First-principles data

| Formula | Symmetry | Functional | Mean linear thermal expansion at 300 K [ppm/K] | Mean linear thermal expansion from 300 to 1000 K [ppm/K] | Fully quasi harmonic thermal expansion at 300 K [ppm/K] | Mean Gruneisen parameter at 300 K | Thermal pressure at 300 K [MPa/K] | Zero point swelling [% of volume] |
|---|---|---|---|---|---|---|---|---|
| Sc2SeS2 | Immm, #71 | r2SCAN meta-GGA | 9.6 | 10.3 | 10.0 | 1.01 | 1.7 | 0.50 |